Calculations on amorphous Si47H29N18C6 at 2.487 g/cm³ with r2SCAN+rVV10 (remark: a learned potential made the glass) yield a constant-volume specific heat (harmonic approximation, 500 K) of 1.07 J/g·K and a constant-volume specific heat (harmonic approximation, 600 K) of 1.15 J/g·K.

With DFT (r2SCAN), we obtain for N on O's site in amorphous ZrO2 (mean over sites, Fermi level at the valence band's top, against N2 molecules and O2 molecules) (remark: the same calculation in HSE06 failed its lab check; a learned potential made the glass) a formation energy of the +1 charge state of 3.68 eV, a formation energy of the 0 charge state of 5.36 eV and a formation energy of the -1 charge state of 6.59 eV.

Calculations on amorphous Sb25Ag7Se68 with r2SCAN+rVV10 (remark: a learned potential made the glass; its conductivities tend to be high) yield a Cahill-Pohl lower limit to the thermal conductivity at 300 K of 0.28 W/mK, a high-temperature k$_{min}$ from the Cahill model of 0.29 W/mK, a longitudinal speed of sound of 2.36 km s⁻¹ and a v$_{T}$ of 1.26 km s⁻¹.

Calculations on amorphous Ta$_{14.8}$Hf$_{12.3}$Si$_{3.7}$O$_{69.1}$ with r2SCAN+rVV10 (remark: a learned potential made the glass) yield a mass density ρ$_{m}$ of 7.48 g cm⁻³.

Calculations on amorphous Hf$_{17.6}$Ti$_{7.2}$Ta$_{4.2}$Zr$_{3.6}$O$_{67.4}$ with r2SCAN+rVV10 (remark: a learned potential made the glass) yield a clamped-ion relative permittivity of 4.69 and a static relative permittivity of 21.4.

Calculations on amorphous silicon-boron-oxygen-hydrogen (22 at.% Si, 56 at.% B, 8 at.% O and 14 at.% H, ρ = 1.694 g/cm³) with r2SCAN+rVV10 (remark: a learned potential made the glass) yield a Cahill-Pohl lower limit to the thermal conductivity at 300 K of 1.3 W/mK, a high-temperature k$_{min}$ from the Cahill model of 1.6 W/mK, a longitudinal speed of sound of 7.17 km s⁻¹ and a v$_{T}$ of 4.42 km s⁻¹.

Calculations on amorphous La$_{32.1}$Hf$_{6.6}$O$_{61.3}$ with r2SCAN+rVV10 (remark: a learned potential made the glass; this method failed its lab check; its conductivities tend to be low) yield a κ$_{AF}$(300 K) of 0.763 W/mK and a D$_{th}$ at 300 K of 0.350 mm²/s.

Calculations on H in an interstitial position ($\mathrm{H_{i}}$) in amorphous Al$_{2}$HfO$_{5}$ (site-averaged) with hybrid DFT (HSE06) (remark: this method failed its lab check; a learned potential made the glass; only 4 of 12 sites gave a value) yield an effective Hubbard U in charge state 0 of -3.13 eV.